Calculated properties

When an O atom (in C2H7HfO3; bonded to C and Hf, and to Hf of the surface; one of 2 alike) of the adsorbed product of the step O-Hf(OMe)3* + H2O → O-Hf(OH)(OMe)2* + MeOH (earlier: Hf(OMe)4 monomer binds at O-H and loses OMe as MeOH) on hydroxylated monoclinic HfO2 (-111) facet with 2.3 terminal OH and 2.3 μ-OH groups per nm² (coverage 0.76 per nm²) is calculated with r2SCAN on r2SCAN+rVV10 geometries (remark: the product may have lower forms), the Bader charge of O (ground state) is -1.25 e, the Bader charge of O (with the core hole, counting its charge) is -0.73 e, the adsorbate's gain of Bader electrons with the core hole (which overstates the charge transfer) is 0.22 and the range of the initial-state O 1s shifts over the like atoms (highest less lowest) is 0.21 eV.
When the point defect Bi_Si in α-quartz SiO2 in P3_221, no. 154 (charge +1) is calculated with r2SCAN meta-GGA, the Bader charge of O (mean over 4 atoms 2.0 Å from the defect's centre) is -1.25 e, the Bader charge of Si (mean over 4 atoms 3.3 Å from the defect's centre) is 3.22 e, the Bader charge of O (one atom 3.4 Å from the defect's centre) is -1.62 e, the Bader charge of O (mean over 5 atoms 3.5 Å from the defect's centre) is -1.62 e and the Bader charge of O (one atom 4.0 Å from the defect's centre) is -1.61 e.
When a surface O atom (bonded to 2 Al, and to Zr of the adsorbate; accepting an H bond from O; level with the adsorbate-free surface's top heavy atom) beside the adsorbed product of the step O-H* + ZrCp(NMe2)3 → O-Zr(C5H5)(NMe2)2* + HNMe2 on hydroxylated α-Al2O3(0001) termination with 15.3 μ-OH/nm² (coverage 0.73 per nm²) is calculated with r2SCAN on r2SCAN+rVV10 geometries (remark: the product may have lower forms), the Bader charge of O (ground state) is -1.50 e and the Bader charge of O (with the core hole, counting its charge) is -0.89 e.